Simulation summary

Within r2SCAN on r2SCAN+rVV10 geometries, a C atom (in C4H10GaO3; bonded to 2 H, O and C) of the adsorbed product of the step O-GaEt2* + O3 → O-GaEt(OOOEt)* (earlier: GaEt3 binds at O-H and loses Et as C2H6) on low-cristobalite SiO2 (101) facet terminated by single silanols at 4.9/nm² (coverage 0.61 per nm²) (remark: the product may have lower forms) is found to have a ground-state Bader charge of C of 0.47 e, a final-state partial charge on C from Bader analysis, including the charge of the core hole of -0.64 e and a core-hole-induced increase in the adsorbate's Bader electron count (overestimates CT) of 0.07.
A Zn atom (neighbours O at 1.98, 2.16, 2.17, 2.25 and 2.37 Å; H at 1.74 Å; nearest metal Zn at 2.48 Å; 1.74 Å from the defect) at an O vacancy holding one H (charge +1; as H on metal; the missing O was bonded to 1 In, 1 Ga and 2 Zn; nearest metals Zn at 1.8 Å, Zn at 1.9 Å, In at 2.2 Å, Ga at 2.3 Å and Zn at 3.4 Å) in amorphous In-Ga-Zn oxide (In:Ga:Zn = 2:1:3) was studied in r²SCAN (remark: not checked against measurements; a learned potential made the glass; without the cell's charged background, about 0.2 eV higher per unit of positive charge; with the core hole its sign may differ), where its initial-state contribution to the Zn 1s binding energy shift from the average over Zn atoms in the defect-free film equals 0.33 eV and its Zn 1s binding energy shift without final-state effects, relative to the same atom in the absence of the defect equals 0.67 eV.
Within HSE06, the H–O complex (H_i–O_N) in beta-N4Si3 (on the N site with 3 Si neighbours at a mean 1.73 Å, net spin 0 μB at charge +2 and 1 μB at charge +1) (remark: one charge is never the lowest (negative U); the pair isn't bound at some charges) is found to have a double donor level (+1/+2) above Ev of 4.08 eV and a double donor level (+1/+2) below Ec of 1.69 eV.
BP:Si (F-43m, [Si] = 2.7×10²¹ cm⁻³, 6.25% of the B sublattice) (periodic array of neutral dopants, at the undoped r2SCAN lattice, no spin-orbit coupling) was studied in TASK on r2SCAN geometries (remark: the same calculation in HSE06 missed its lab check; the Fermi level is uncertain), where its Fermi energy measured from the top of the valence band equals 1.851 eV.
Within PBEsol on HSE06 geometries, the Fe–As complex (Fe_Ga–As_N) in wurtzite GaN [P63mc, No. 186] (charge -1, spin 2, about C1 symmetry, nucleus: As with 3 Ga at 2.26 Å and 1 Fe at 2.31 Å, part of the defect, 2.31 Å from the atom with the most spin) (remark: the isotropic part lacks core polarization; in a test radical the isotropic part was over 25% off the all-electron value) is found to have a ⁷⁵As isotropic hyperfine coupling constant a_iso of 84.3 MHz and a ⁷⁵As anisotropic hyperfine constant b (A∥ = a + 2b) of 4.37 MHz.
Within HSE06, the Si–C complex (Si_Al–C_N) in w-AlN (charge +1, spin 1/2, about Cs symmetry, nucleus: Al with 4 N at 1.88 to 1.94 Å, 2.95 Å from the atom with the most spin) (remark: the isotropic part lacks core polarization) is found to have a smallest-magnitude principal component of A(²⁷Al) of 6.61 MHz, an intermediate-magnitude principal component of A(²⁷Al) of 6.64 MHz and a largest-magnitude principal component of A(²⁷Al) of 7.72 MHz.
aqueous-phase Si(OH)3-Si(SiH3)(GeH3)2 (before any attack on the bond shown by the dash) was studied in B3LYP-D4/C-PCM, where its Si–Si_LG distance (LG: leaving group) equals 2.329 angstrom.
Within B2GP-PLYP-D3(BJ)//ωB97X-D3(BJ), the gas-phase dissociative ionization e⁻ + Y(NH2)(NMe2)2 → Y(NMe2)2 + NH2⁺ + 2 e⁻ (remark: not checked against measurements) is found to have a thermochemical threshold Eth(0 K) of 15.19 eV.
Within rev-vdW-DF2, NiAl(100) (Al termination) with an adlayer of pentane-2,4-dionate (1.49 nm² cell, acac: acetylacetonate) is found to have a Φ(θ = 0.7 nm⁻²) of 4.11 eV, an average Bader charge per adsorbate at a coverage of 0.7 nm⁻² of -3.78 e, a Φ(θ = 1.3 nm⁻²) of 3.71 eV, an average Bader charge per adsorbate at a coverage of 1.3 nm⁻² of -2.39 e, a Φ(θ = 2.0 nm⁻²) of 3.58 eV and an average Bader charge per adsorbate at a coverage of 2.0 nm⁻² of -2.37 e.
a near-interfacial O vacancy in the Al2O3/In0.5Ga0.5As(001) heterostructure (As-terminated substrate) (5.2 Å into the amorphous Al2O3 from interface 1, the upper As-terminated (001) face of In0.5Ga0.5As against Al2O3, at a site bonded to 3 Al) was studied in TASK (remark: one site in one model; shallow levels aren't counted; a lower structure may be missing), where its charge state with minimum formation energy at the In0.5Ga0.5As VBM equals 2 e.
H_i near the o-Hf0.5Zr0.5O2(100)/a-SiO2 interface (2.3 Å into the orthorhombic Hf0.5Zr0.5O2 from interface 1, bonded to 1 O at charge +1, bonded to 1 Si at charge -1) was studied in r²SCAN (remark: one site in one model; a metastable level in HSE06; the H stays a proton, with its electrons on the stack's own atoms; its depth differs with its charge; the same calculation in HSE06 missed its lab check), where its trap level Et(0/-1) referenced to EV of orthorhombic Hf0.5Zr0.5O2 equals 0.82 eV.
gaseous Mo(O2CH)3 (name: tris(formato)molybdenum) was studied in G0W0@ωB97X-D3(BJ)//ωB97X-D3(BJ) (remark: not checked against measurements), where its negative of the energy of occupied level 1 relative to vacuum, counted from the highest, degenerate levels grouped equals 9.1 eV, its negative of the energy of occupied level 2 relative to vacuum, counted from the highest, degenerate levels grouped equals 11.9 eV, its negative of the energy of occupied level 3 relative to vacuum, counted from the highest, degenerate levels grouped equals 12.1 eV, its negative of the energy of occupied level 4 relative to vacuum, counted from the highest, degenerate levels grouped equals 12.3 eV, its negative of the energy of occupied level 5 relative to vacuum, counted from the highest, degenerate levels grouped equals 12.6 eV and its negative of the energy of occupied level 6 relative to vacuum, counted from the highest, degenerate levels grouped equals 12.9 eV.